Compound  Symmetry  System  Method  Remark  Result
La2Ag3Al  Fmmm  +4.5% shear strain between [001] and [010]  MS-PBEl  -  DOS within ~0.4 eV of EF 0.767 states/eV per atom
C₂HgN₂Se₂  C2/m  -  SevenNet-l3i5+D3(BJ) (machine-learned potential)  doubtful: it relaxed to a cell whose proportions differ from the given one's by over 8%  atomic volume 21.2 Å³/atom
Zr₂Zn₃Ga  Fmmm  -  DFT-LDA  doubtful: it includes the strain energy of another functional's geometry  E_form -0.43 eV/atom
Fe₃MnPtNi₇  Pmmm  -  HSE12s  doubtful: the cell isn't fully relaxed  magnetic moment per atom 1.78 μB per atom
GaCoF6  R-3  -  DFT (PBEsol)  doubtful: the average over energy may be far from the value at the Fermi level itself, and can even change the other way  DOS within ~0.2 eV of EF 0.767 states/eV per atom
KCaSbCl6  P312  -  TASK  doubtful  harmonic mean of the directional hole effective masses 8.990 m_0
RuIr3  Pm-3m  on the lattice of ZrIr3  OFR2  -  DOS within ~0.2 eV of EF 1.104 states/eV per atom; avg. Fermi velocity vF 5.828 10⁵ m/s
ordered MnHgSe₀.₅Te₁.₅  Cm  -  DFT (PBEsol)  doubtful: it relaxed to a cell whose proportions differ from the given one's by over 8%  magnetic moment per atom 1.23 μB per atom
BaAu₃Si  P4/nmm  -  SevenNet-0 (machine-learned potential)  without LO-TO splitting  highest optical phonon frequency at Γ 253 cm-1
Fe₃Pt₂PdNi₆  Pmm2  under 7.5 GPa pressure  r2SCAN meta-GGA  -  DOS within ~0.4 eV of EF 0.651 states/eV per atom; spin polarization ratio near the Fermi energy -57.16 %; maximum local spin moment 3.294 μ_B
MoCoGe  Pnma  -  SevenNet-l3i5 (machine-learned potential)  -  atomic volume 13.5 Å³/atom
AuAlO2  Pna21  -  DFT (PBEsol)  -  E_form -1.72 eV/atom